{"compound": "FeCoB2", "space_group": "Imma", "method": "MACE-MPA-0 (machine-learned potential)", "mean atomic volume [Å3/atom]": 7.8}
{"compound": "C10H6B2F4N4", "space_group": "C2/m, No. 12", "system": "under an applied pressure of 4 GPa", "method": "r2SCAN+rVV10", "electron effective mass m* [mₑ]": 3.56}
{"compound": "Sn2La2O7", "space_group": "Fd-3m, No. 227", "system": "uniaxially strained by -2% along [001]", "method": "r²SCAN", "electron effective mass m* [mₑ]": 0.36}
{"compound": "ordered IrNiGe1.5Si0.5", "space_group": "Pm, No. 6", "system": "+1.5% (010) biaxial strain", "method": "GGA-PBEsol", "mean atomic volume [Å3/atom]": 14.3}
{"compound": "Pb3FeMn2", "space_group": "Cmmm, No. 65", "method": "HSE", "calculated band-gap energy [eV]": 0.00}
{"compound": "rock-salt HgO", "system": "starting from the halite prototype", "method": "GGA-PBEsol", "DOS near E_F (about ±0.2 eV) [states/eV per atom]": 0.380, "Fermi velocity averaged over the Fermi surface [10⁵ m/s]": 3.210}
{"compound": "Na3LaSe3", "space_group": "R-3, No. 148", "method": "r2SCANh", "onset of the high-absorption region (α ≥ 10/μm) [eV]": 4.001, "reflectivity at 589 nm [%]": 14.22, "RI at 589 nm": 2.211, "extinction coefficient κ (λ = 589 nm)": 0.000, "RI at 193 nm": 2.150, "extinction coefficient κ (λ = 193 nm)": 1.381}
{"compound": "Al2MgGeO6", "space_group": "P-3m1, No. 164", "method": "DFT-LDA", "mean atomic volume [Å3/atom]": 10.2}
{"compound": "CdAgY2", "space_group": "P4/mmm, No. 123", "system": "+2.4% (001) biaxial strain", "method": "GGA-PBEsol", "calculated band-gap energy [eV]": 0.00}
{"compound": "orthorhombic TaLaO4", "system": "uniaxially strained by +3% along [100]", "method": "r²SCAN", "E(ε) − E(0) [meV per atom]": 11.77, "stress along the uniaxial loading direction (positive for tension) [GPa]": 9.236}
{"compound": "AlScBa3O6", "space_group": "Cmmm, No. 65", "method": "rigid-ion Morse (force field)", "mean atomic volume [Å3/atom]": 15.7}
{"compound": "GaIn3AlN5", "space_group": "Imm2", "method": "GGA-PBEsol", "lowest ω_opt(Γ) (< 0 if imaginary) [cm⁻¹]": 82.54}